Simulation summary

compound	symmetry	method	remark	magnetic moment [μB/atom]
Tl₂SiSe₃	P1̄, #2	r2SCAN+rVV10	-	0.00
YFeGa	Imma, #74	r²SCAN	the magnetic order is undecided	0.00
La₁₆Pd₁₅GeSb₃₂	I4̄2m, #121	r²SCAN	-	0.00
RbTiSe2	C2/c	r2SCAN+rVV10	the magnetic order is undecided	0.00
PtAu₅	C2/m, #12	r²SCAN	-	0.00
CuZn(OH)3Cl	P21/m	r2SCAN+U+rVV10	-	0.00
Hf₁₅VO₃₂	Cm, #8	HSEsol	the magnetic order is undecided	0.02
Sm₄RhCu₃	Pmm2, #25	r²SCAN	4f moments left out	0.00
Al₃₅MoN₃₆	P3m1, #156	HSEsol	the magnetic order is undecided	0.01
W31Ru	Fm-3m	r²SCAN	-	0.03
CaAg8Zn15Al8O32	I-4	r2SCANh	-	0.00
Ag₂CdSiSe₃S	Cm, #8	HSE06+D3	-	0.00
RbK₃(SeO₃)₂	P3̄, #147	r2SCAN+rVV10	-	0.00
CsScW₂O₈	P3̄m1, #164	r²SCAN	-	0.00
Ba₂₄CrHf₅O₃₆	P1̄, #2	r2SCANh	the magnetic order is undecided	0.03
Bi2Sn2Te5	P-3m1	r2SCAN+rVV10	-	0.00
Ba₃RuO₇	P4/mbm, #127	r²SCAN	-	0.00
Zn2Sn2As3N	C2	HSEsol	-	0.00
Ag₄Cd₃Al	P4/mmm, #123	r²SCAN	-	0.00
La3Al4Si6	P-3m1	r²SCAN	-	0.00
Al₂SbAs	P4̄m2, #115	HSEsol	-	0.00
Pb₇SiO₁₆	Immm, #71	r²SCAN	-	0.00
HfTaSe₄	C2/m, #12	r²SCAN	-	0.00
Rb₃GeO₃(NH₂)	P1̄, #2	r²SCAN	-	0.00